DFT results

the RPA on formation and cohesion (on r²SCAN's orbitals) predicts that Hf2Ti3Ge4 in P21/c (remark: from hcp Ti) has a formation energy by the RPA of -0.76 eV per atom.
the RPA on formation and cohesion (on r²SCAN's orbitals) predicts that dizirconium silicide (Zr<sub>2</sub>Si) in I4/mcm, No. 140 (remark: from hcp Zr) has a formation energy by the RPA of -0.796 eV per atom. Measurements on Zr2Si (I4/mcm) find a formation enthalpy of -210 kJ/mol (298 K).
the RPA on formation and cohesion (on r²SCAN's orbitals) predicts that Ba3Sb2O8 in R-3m has a formation energy by the RPA of -2.37 eV per atom and a cohesive energy by the RPA of 4.72 eV per atom.
the RPA on formation and cohesion (on r²SCAN's orbitals) gives MnGaGe in P4/nmm (remark: from α-Mn) a formation energy by the RPA of -0.144 eV per atom.
the RPA on formation and cohesion (on r²SCAN's orbitals) gives Co<sub>8</sub>Zn in I4/mmm, No. 139 (remark: from ferromagnetic hcp Co) a formation energy by the RPA of 0.11 eV per atom.
the RPA on formation and cohesion (on r²SCAN's orbitals) predicts that Heusler ScPd<sub>2</sub>Sn in Fm-3m, No. 225 (remark: from white Sn) has a formation energy by the RPA of -0.95 eV per atom.
the RPA on formation and cohesion (on r²SCAN's orbitals) predicts that stannite silver zinc tin sulfide (remark: from white Sn) has a formation energy by the RPA of -0.50 eV per atom.
the RPA on formation and cohesion (on r²SCAN's orbitals) gives ZnIn<sub>2</sub>GeN<sub>4</sub> in I-42m, No. 121 (remark: from fcc In) a formation energy by the RPA of -0.14 eV per atom.
the RPA on formation and cohesion (on r²SCAN's orbitals) predicts that potassium hexafluoroiridate(V) (KIrF<sub>6</sub>) in R-3, No. 148 has a formation energy by the RPA of -1.90 eV per atom.
the RPA on formation and cohesion (on r²SCAN's orbitals) gives LaMnSi in P4/nmm, No. 129 (remark: from α-Mn) a formation energy by the RPA of -0.481 eV per atom.
the RPA on formation and cohesion (on r²SCAN's orbitals) gives CaGeTe2 in R-3m a formation energy by the RPA of -0.83 eV per atom and a cohesive energy by the RPA of 3.29 eV per atom.
the RPA on formation and cohesion (on r²SCAN's orbitals) gives cadmium cyanamide (CdCN<sub>2</sub>) in R-3m, No. 166 a formation energy by the RPA of 0.11 eV per atom and a cohesive energy by the RPA of 4.31 eV per atom.
the RPA on formation and cohesion (on r²SCAN's orbitals) gives scheelite-type potassium pertechnetate a formation energy by the RPA of -1.71 eV per atom. When it is measured, the formation enthalpy is -1035.1 kJ/mol (298 K).
the RPA on formation and cohesion (on r²SCAN's orbitals) gives MgSn<sub>2</sub>O<sub>5</sub> in C2/c, No. 15 (remark: from white Sn) a formation energy by the RPA of -2.18 eV per atom.
the RPA on formation and cohesion (on r²SCAN's orbitals) gives L12 MnZn<sub>3</sub> in Pm-3m, No. 221 (remark: from α-Mn) a formation energy by the RPA of -0.06 eV per atom.
the RPA on formation and cohesion (on r²SCAN's orbitals) gives CsLi<sub>2</sub>Sb in Pmmn, No. 59 a formation energy by the RPA of -0.702 eV per atom.
the RPA on formation and cohesion (on r²SCAN's orbitals) predicts that magnesium zirconate (MgZrO<sub>3</sub>) in R3c, No. 161 (remark: from hcp Zr) has a formation energy by the RPA of -3.39 eV per atom.
the RPA on formation and cohesion (on r²SCAN's orbitals) predicts that tellurium trioxide (TeO<sub>3</sub>) in R-3c, No. 167 has a formation energy by the RPA of -0.97 eV per atom and a cohesive energy by the RPA of 3.37 eV per atom. In the lab, it shows a formation enthalpy of -348 kJ/mol (298 K).
the RPA on formation and cohesion (on r²SCAN's orbitals) predicts that B6As in R-3m (remark: from grey As) has a formation energy by the RPA of -0.22 eV per atom.
the RPA on formation and cohesion (on r²SCAN's orbitals) gives CaNi<sub>4</sub>In<sub>6</sub> in P-6m2, No. 187 (remark: from fcc In) a formation energy by the RPA of -0.20 eV per atom.
the RPA on formation and cohesion (on r²SCAN's orbitals) gives Ca<sub>3</sub>SiBr<sub>2</sub> in C2/m, No. 12 a formation energy by the RPA of -1.33 eV per atom and a cohesive energy by the RPA of 3.25 eV per atom.
the RPA on formation and cohesion (on r²SCAN's orbitals) gives L12 TiPt<sub>3</sub> in Pm-3m, No. 221 (remark: from hcp Ti) a formation energy by the RPA of -0.88 eV per atom.
the RPA on formation and cohesion (on r²SCAN's orbitals) predicts that CsRu<sub>2</sub>As<sub>2</sub> in I4/mmm, No. 139 (remark: from grey As) has a formation energy by the RPA of -0.42 eV per atom.
the RPA on formation and cohesion (on r²SCAN's orbitals) predicts that GeSi<sub>2</sub>O<sub>6</sub> in C2/c, No. 15 has a formation energy by the RPA of -2.62 eV per atom and a cohesive energy by the RPA of 5.68 eV per atom.